Simulation summary

With r2SCAN, we obtain for a periodically ordered alloy containing 1 Ga_In per 8 In lattice sites in indium(III) phosphide in F-43m, cubic (electrically neutral F-43m cell of In7GaP8, shear loading along [11-2] on (111), fully relaxed apart from the imposed shear) a strain energy (at 21% shear strain) of 77.9 meV/atom, a strain energy (at 24.5% shear strain) of 101.6 meV/atom, a strain energy (at 28% shear strain) of 126.9 meV/atom, a strain energy (at 31.5% shear strain) of 153.7 meV/atom, a strain energy (at 35% shear strain) of 181.3 meV/atom and a strain energy (at 38.5% shear strain) of 209.3 meV/atom.
Calculations on one HF molecule in amorphous phase of SiO2 (solute at rest in its lowest-energy site in one amorphous cell, centred 2.63 Å from the nearest atom of the solute-free host, minimum solute–host separation r(H–O) = 1.73 Å) with r2SCAN+rVV10 (remark: a learned potential made the glass) yield a harmonic wavenumber of the guest with the glass held still (highest mode) of 3660 cm-1, a harmonic wavenumber of the guest with the glass held still (2nd highest mode) of 710 cm-1, a harmonic wavenumber of the guest with the glass held still (3rd highest mode) of 540 cm-1, a harmonic wavenumber of the guest with the glass held still (4th highest mode) of 170 cm-1, a harmonic wavenumber of the guest with the glass held still (5th highest mode) of 100 cm-1 and a harmonic wavenumber of the guest with the glass held still (6th highest mode) of 70 cm-1.
With DD-PBE0 on HSE06 geometries, we obtain for substitutional Zr on the Al site in sapphire (aluminum oxide) (charge 0, spin 1/2, about C1 symmetry, nucleus: Al with 6 O at 1.83 to 1.98 Å, 3.64 Å from the atom with the most spin) a quadrupole coupling eQVzz/h of ²⁷Al of -3.18 MHz and a net spin on the atom (in its Voronoi cell) of 0.003 electrons.
Calculations on the Si vacancy on the Si/Zr-terminated (001) surface of C49 ZrSi2 (bulk-terminated surface) with r2SCAN (remark: not checked against measurements; this ideal face wouldn't be stable in equilibrium) yield an effective formation energy (against the bulk, stoichiometric crystal at 300 °C) of 0.89 eV.
With transition-state theory on r2SCAN+rVV10 (no better than guessing on published processes), we obtain for the initial uptake of tetraisopropoxohafnium after the inhibitor butanethiol (100 Pa; a layer with a one-molecule gap in each cell wherever it stays) on bare Cu(111) versus amorphous SiO2 with 4.1 OH per nm² (precursor at 10 Pa) (remark: this method missed its lab check on sticking probabilities; first steps on ideal surfaces, not a film's selectivity; one patch of a glass that a learned potential made; the slab has a lower form; this approach missed its lab check on selectivity; uptake on Cu(111) may be too high) a log10 of the uptake rate on Cu(111) over that on SiO2 (150 °C) of -21.5 and a log10 of the uptake rate on Cu(111) over that on SiO2 (250 °C) of -18.9.
With B3LYP-D4/C-PCM with no outer waters, we obtain for [Ru(C5H7O2)(OH)(H2O)3]⁺ dissolved in water (octahedral, doublet, ligand bound by 2 carbonyl O; ligand, in any protonation state: acetylacetonate) a shortest bond length from Ru to the ligand's carbonyl O of 2.011 Å, a longest bond length from Ru to the ligand's carbonyl O of 2.030 Å, a bond length from Ru to hydroxide of 1.951 Å, a shortest bond length from Ru to water of 2.074 Å and a longest bond length from Ru to water of 2.140 Å.
With a collision-limit estimate on r2SCAN-D4//PBE0-D3(BJ) with Lindemann falloff, we obtain for the gas-phase reaction CH3NNH → CH3NN + H (remark: not checked against measurements) a log10 of an upper bound on the rate constant in s⁻¹ (300 °C, in 100 Pa of N2) of -8.6.
Calculations on a free-standing (100) film of 5 cation layers cut from monoclinic (P21/c) Hf0.5Zr0.5O2 (Hf and Zr in alternate planes, bare) with r2SCAN+rVV10 (remark: not checked against measurements) yield a mean bond length in cation layer 1 (counted from the face with the higher vacuum level) of 2.078 Å, a mean bond length in cation layer 2 (counted from the face with the higher vacuum level) of 2.131 Å, a mean bond length in cation layer 3 (counted from the face with the higher vacuum level) of 2.133 Å, a mean bond length in cation layer 4 (counted from the face with the higher vacuum level) of 2.148 Å and a mean bond length in cation layer 5 (counted from the face with the higher vacuum level) of 2.050 Å.
With r2SCAN, we obtain for Si on Zr's site in monoclinic ZrO2 in P21/c (net spin 0 μB at charge 0 and 1 μB at charge -1, in a metastable form at charge 0) (remark: such energies were too low in their lab check) a vertical photoionization energy (electron release from charge -1) of 2.26 eV.
Calculations on one HF molecule on free-standing monolayer 1H-WSe2 with two Se vacancies, one in each face and as close as they can be (physisorbed) with r2SCAN+rVV10 (remark: the molecule can also react with the sheet) yield a calculated gap between the filled and empty levels at Γ (in a periodic sheet of 79 atoms) of 1.26 eV.
With ωB97M-V/SMD//B3LYP-D4, we obtain for the aqueous cleavage of the Ge-Si bond of Ge(SiH3)2F-SiH3 (a cluster model of SiGe) by OH⁻ (3 further explicit waters, etchant at 1 mol/L, associative path) (remark: this method missed its lab check) a Gibbs energy of the product complex relative to the separated reactants (25 °C) of -23.8 kJ/mol.
With r2SCAN+rVV10//rev-vdW-DF2, we obtain for a layer of O adatoms on the Mo/N-terminated β-Mo2N(001) surface (supercell area of 1.08 nm²) (remark: not checked against measurements) a mean formation energy per adsorbate (14.8 per nm², against O2(g)) of -2.89 eV and a mean formation energy per adsorbate (16.7 per nm², against O2(g)) of -2.82 eV.
With DD-PBE0 on HSE06 geometries, we obtain for a defect pair of substitutional P on the Ge site and the Si vacancy in zinc blende Si0.5Ge0.5 (an ordered alloy, charge -2, spin 1/2, about Cs symmetry, nucleus: Si with 4 Ge at 2.40 Å, 6.24 Å from the atom with the most spin, mean of 2 alike) a net spin on the atom (in its Voronoi cell) of 0.009 electrons.
With ωB97M-V without VV10//ωB97X-D3(BJ), we obtain for gaseous InCl2(NSi2H6) (name: dichloro(disilylamido)indium) (remark: not checked against measurements) a mean static electronic polarizability of 18.0 Å³.
With r2SCAN, we obtain for an O atom (bonded to 2 Ga and 1 Zn; to 1 Ga and 2 Zn without the defect; 1.95 Å from the defect) at an O vacancy holding two H (charge +2; as one H on metal and a hydroxyl; the missing O was bonded to 2 Ga and 1 Zn; nearest metals Ga at 1.7 Å, Ga at 2.1 Å, Zn at 2.2 Å, Zn at 3.3 Å and Zn at 3.5 Å) in amorphous Ga-Zn oxide (Ga:Zn = 1:1) (remark: such values missed their lab check; a learned potential made the glass) a quadrupole coupling C_Q of ¹⁷O of 4.35 MHz and a field-gradient asymmetry η of 0.59.
With LC-ωPBE-D3(BJ)/SMD//B3LYP-D4, we obtain for OH⁻-mediated cleavage of the Si–O bond of Si(OH)2-O in cyclic Si(OH)2O(SiH2O), a molecular model of strained SiO2, in water (plus 3 explicit H2O, etchant conc. 1 M, proceeding associatively) (remark: this method missed its lab check; the change with temperature is unreliable) a log10 of the Eyring rate per bond in s⁻¹ (80 °C, 1 mol/L of etchant) of 6.7.